ωB97M-V//ωB97X-D3(BJ) run on gas-phase dissociative electron attachment e⁻ + YCl2(NEtMe) → YCl(NEtMe)⁻ + Cl (remark: not checked against measurements) finished: thermodynamic threshold (T = 0 K) = 4.40 eV
ωB97M-V/SMD//B3LYP-D4 with no outer waters run on [VCl5(H2O)](aq), octahedral, S = 0 finished: highest occupied orbital eigenvalue εH = -10.602 eV, ε_LUMO (orbital may be diffuse) = -3.464 eV, implicit solvation energy = -34.5 kJ/mol, electric dipole moment = 4.48 D
transition-state theory on ωB97M-V//r2SCAN+rVV10 run on amorphous HfO2 with 6.7 OH per 100 Å² of surface, reaction O-H* + HfCp(NMe2)3 → O-Hf(C5H5)(NMe2)2* + HNMe2 (HfCp(NMe2)3 = (cyclopentadienyl)tris(dimethylamido)hafnium) at a full inhibitor layer of butylphosphonic acid (bound by BuPO3H2 + OH* → PC4H10O3* + H2O; 3.3 per nm²), less one molecule per cell,, cell footprint 1.19 nm², gas pressure set to 10 Pa (remark: not checked against measurements; from a constrained structure, not a true saddle; one patch of a glass that a learned potential made; with estimated vibrations) finished: log10 of the surface reaction rate constant relative to the adsorbed state, k in s⁻¹, T = 250 °C = 9.1, log10 of the reactive uptake coefficient at 250 °C = -0.1
PBEsol on r2SCAN geometries run on an extra In atom in amorphous Si3N4, mean over cells' lowest sites (remark: not checked against measurements; a learned potential made the glass; the guest binds to a flaw of the glass in some cells) finished: ε(3+/+) − Ev = 0.27 eV